pristine monoclinic HfO₂(001), surface Hf atom (bonded to 6 O; 0.9 Å below the adsorbate-free surface's top heavy atom) beside reacted SiMe3Cl (split into C3H9Si (on O) and Cl (on Hf)), coverage 0.95 per nm²
functional: r2SCAN ΔSCF on r2SCAN+rVV10 geometries
remark: its lab check passed, but had no case like this; the surface is metastable, as it has a lower form; its calibration, in a metal, may not carry over; other products may be lower; less sure for a transition metal in a compound
Hf 4f7/2 core-level binding energy (CLBE, from the surface's pre-adsorption vacuum level, aligned to one measured peak): 22.12 eV

α-cristobalite SiO₂(101) slab with single (Q3) silanols at a coverage of 4.9 nm⁻², Hf atom (in H3HfO3; bonded to 3 O, and to 2 O of the surface) of the adsorbed product of the step O-HfCl(OH)2* + H2O → O-Hf(OH)3* + HCl (earlier: HfCl4 binds at O-H and loses Cl as HCl, then H2O replaces the grafted group's Cl with OH, releasing HCl (twice)), coverage 0.61 per nm²
functional: r2SCAN ΔSCF on r2SCAN+rVV10 geometries
remark: its lab check passed, but had no case like this; its calibration, in a metal, may not carry over; the product may have lower forms; less sure for a transition metal in a compound
Hf 4f7/2 core-level binding energy (CLBE, from the surface's pre-adsorption vacuum level, aligned to one measured peak): 22.87 eV